Simulation summary

formula; system; theory; remark; E_ads of the molecule (negative = bound) [eV]
wurtzite CoO(0001) with 5.7 bridging OH per nm² (a model of cobalt's native oxide); "tetrakis(dimethylamido)hafnium adsorbed on a full inhibitor layer of (dimethylamino)trimethylsilane (bound by SiMe3(NMe2) + H* → SiC3H9* + C2H7N; 2.8 per nm²), 1.40 nm² cell"; optB88-vdW//r2SCAN+rVV10; "not checked against measurements; this method nearly closes the oxide's gap"; -0.79
bare (100) face of TiN; "Mo(CO)6 adsorbed on a full inhibitor layer of methanethiol (bound by MeSH → CH3S* + ½ H2; 6.2 per nm²), less one molecule per cell,, lateral cell area: 1.78 nm²"; r2SCAN+rVV10; not checked against measurements; -0.38
amorphous SiO2 with 4.1 OH per 100 Å² of surface; "TiBr4 adsorbed on a full inhibitor layer of (dimethylamino)trimethylsilane (bound by SiMe3(NMe2) + H* → SiC3H9* + C2H7N; 2.8 per nm²), less one molecule per cell,, lateral cell area: 1.45 nm²"; rev-vdW-DF2//r2SCAN+rVV10; "not checked against measurements; one patch of a glass that a learned potential made; the slab has a lower form"; -0.44
bare Co(0001); "HfCl4 adsorbed on a full inhibitor layer of butylphosphonic acid (bound by BuPO3H2 → PC4H10O3* + ½ H2; 5.4 per nm²), less one molecule per cell,, 1.47 nm² cell"; rev-vdW-DF2//r2SCAN+rVV10; not checked against measurements; -0.49